Task: estimate the PET-MAD-S 1.6 (machine-learned potential) result for orthorhombic V₅Tl [Cmmm] (remark: without LO-TO splitting).
Answer: highest zone-center phonon 292 cm-1

Q: What does PET-OMat-S (machine-learned potential) give for tetragonal CaMoMnP₂ [I4̄m2] (remark: without LO-TO splitting)?
A: The highest zone-center phonon is 371 cm-1.

Q: What does PET-OMat-S (machine-learned potential) give for Y2Mn3CoGa4 [P-4m2] (remark: not the ground state; without LO-TO splitting)?
A: The highest zone-center phonon is 266 cm-1.

Q: What does SevenNet-0 (machine-learned potential) give for tetragonal Zr₅Ni₂Pd [P4̄m2] (remark: without LO-TO splitting)?
A: The highest zone-center phonon is 225 cm-1.

Task: estimate the DFT (PBEsol) result for hexagonal Sc₆PtS₂ [P6̄2m] (remark: without LO-TO splitting).
Answer: highest zone-center phonon 292 cm-1

Task: estimate the DFT (PBEsol) result for cubic RbYbBr₃ [Pm3̄m] (remark: without LO-TO splitting).
Answer: highest zone-center phonon 170 cm-1

Q: What does SevenNet-l3i5 (machine-learned potential) give for cubic LaAuO₃ [Pm3̄m] (remark: without LO-TO splitting)?
A: The highest zone-center phonon is 621 cm-1.

Task: estimate the DFT (PBEsol) result for Zr6RuS [P-1] (remark: without LO-TO splitting).
Answer: highest zone-center phonon 457 cm-1

Task: estimate the r2SCAN+D3(BJ) result for monoclinic C₂H₆Hg₂O₆S₂ [C2/c] (remark: without LO-TO splitting).
Answer: highest zone-center phonon 3178 cm-1

Task: estimate the HSE06 hybrid DFT result for tetragonal Pt₉AuSn₂ [P4/mmm] (remark: without LO-TO splitting).
Answer: highest zone-center phonon 181 cm-1

Q: What does SevenNet-l3i5 (machine-learned potential) give for CuGaSi2O6 [R3] (remark: without LO-TO splitting)?
A: The highest zone-center phonon is 758 cm-1.

Q: What does MACE-MPA-0 (machine-learned potential) give for hexagonal CsLaTe₂ [P6₃/mmc] (remark: without LO-TO splitting)?
A: The highest zone-center phonon is 144 cm-1.

Task: estimate the SevenNet-0 (machine-learned potential) result for tetragonal Sc₂Ti₂BiSb [I4mm] (remark: without LO-TO splitting).
Answer: highest zone-center phonon 198 cm-1

Q: What does PET-OMat-S (machine-learned potential) give for MnCo4In5 [P4/mmm] (remark: without LO-TO splitting)?
A: The highest zone-center phonon is 195 cm-1.

Q: What does DFT (PBEsol) give for tetragonal AgNi₂SbTe₄ [I4̄2m] (remark: without LO-TO splitting)?
A: The highest zone-center phonon is 229 cm-1.

Q: What does PET-OMAD-S (machine-learned potential) give for orthorhombic Ag₂CaSiS₄ [Pmn2₁] (remark: without LO-TO splitting)?
A: The highest zone-center phonon is 516 cm-1.

Q: What does DFT (PBEsol) give for tetragonal MgPd₅Al₂ [I4/mmm] (remark: without LO-TO splitting)?
A: The highest zone-center phonon is 348 cm-1.

In experiments on unstrained As (R-3m), the highest zone-centre phonon is 257 cm⁻¹ (A1g mode, crystalline arsenic, Raman).
Q: What does PBEsol+D3(BJ) give for alpha-As (+1.2% equibiaxial strain in (0001)) (remark: without LO-TO splitting)?
A: The highest zone-center phonon is 223 cm-1.

Task: estimate the DFT (PBEsol) result for tetragonal ordered Hf₀.₂Ti₀.₈W [P4/mmm] (remark: without LO-TO splitting).
Answer: highest zone-center phonon 278 cm-1

Q: What does HSE06 hybrid DFT give for hexagonal NiWSb₂ [P6₃/mmc] (remark: without LO-TO splitting)?
A: The highest zone-center phonon is 230 cm-1.

Task: estimate the MACE-MPA-0 (machine-learned potential) result for PbHgSe2 [C2/m] (remark: without LO-TO splitting).
Answer: highest zone-center phonon 126 cm-1

Q: What does SevenNet-0 (machine-learned potential) give for rhombohedral Mg₂LuSbO₆ [R3] (remark: without LO-TO splitting)?
A: The highest zone-center phonon is 675 cm-1.

Task: estimate the PET-OMat-S (machine-learned potential) result for monoclinic MgPb₂SnS₄ [C2/m] (remark: without LO-TO splitting).
Answer: highest zone-center phonon 242 cm-1

Q: What does Stillinger-Weber (force field) give for monoclinic Cd₆S₂Se₃Te [Pm] (remark: without LO-TO splitting)?
A: The highest zone-center phonon is 360 cm-1.